Simulation summary

DFT-r2SCAN gives Zn22Zr (space group No. 227) a number of 4d electrons per zirconium atom in filled states of 4.2, a zirconium 4d band centre (filled states only, Fermi level at zero) of -1.90 eV, a number of 3d electrons per zinc atom in filled states of 10 and a zinc 3d band centre (filled states only, Fermi level at zero) of -7.95 eV.
DFT-r2SCAN gives BrIn2LiS3 (space group No. 166) a mean Bader charge on lithium atoms of 0.89 e, a mean Bader charge on indium atoms of 1.45 e, a mean Bader charge on sulfur atoms of -1.05 e and a mean Bader charge on bromine atoms of -0.65 e.
DFT-r2SCAN predicts that Ga3Mg3Pd2Rh (space group No. 189) has a bulk modulus of 102 GPa.
DFT-r2SCAN predicts that Ca2GaSn2 (space group No. 12) has a CIELAB lightness of 77, a CIELAB a* of 3, a b* value of -7 and a CIELAB chroma of 7.
r2SCAN shifted to the HSE06 gap predicts that CsHfNiS3 (space group No. 2) has a refractive index at 589 nm in a direction 30° from the a axis of 2.07, a refractive index at 589 nm for light polarized at 28° to b of 2.33 and a refractive index at 589 nm in a direction 60° from the a axis of 3.10.
r2SCAN+U predicts that Ag2FeO4 (space group No. 70) has a magnetic moment per atom of 0.57 μB per atom.
r2SCAN+rVV10 predicts that C11H14ClN3O3S (space group P-1) has a shortest C–S bond length of 1.71 Å and a shortest H–Cl bond length of 2.20 Å.
r2SCAN+U shifted to the HSE06 gap predicts that Li3Cr3TiO8 (space group R-3m) has an E_onset (direct absorption, α = 1/μm) of 4.30 eV, a calculated optical absorption onset relative to Eg of 0.28 eV, an E_onset (direct absorption, α = 10/μm) of 4.65 eV, an α at 589 nm (direct transitions only) of 0.00 per μm and a photovoltaic efficiency limit of a 0.5 μm film from direct optical transitions of 0.0 %.
DFT-r2SCAN gives ScZr2Ni9 (space group R-3m) a number of 3d electrons per scandium atom in filled states of 1.8, a scandium 3d band centre (filled states only, Fermi level at zero) of -2.31 eV, a number of 4d electrons per zirconium atom in filled states of 3.2, a zirconium 4d band centre (filled states only, Fermi level at zero) of -2.79 eV, a number of 3d electrons per nickel atom in filled states of 8.8 and a nickel 3d band centre (filled states only, Fermi level at zero) of -2.09 eV.
DFT-HSE06 predicts that Ba2EuWO6 (space group R-3) has a calculated bandgap of 0.62 eV.
DFT-HSE06 gives CaO6TaU (space group No. 163) a largest magnitude of the magnetisation integrated over one U-centred atomic sphere of 0.89 μ_B.
DFT-r2SCAN predicts that Ca5Pd2Au2 (space group Cmce) has a mean Bader basin volume V_Bader of Ca of 15.0 Å³, a mean Bader basin volume V_Bader of Pd of 35.5 Å³ and a mean Bader basin volume V_Bader of Au of 41.7 Å³.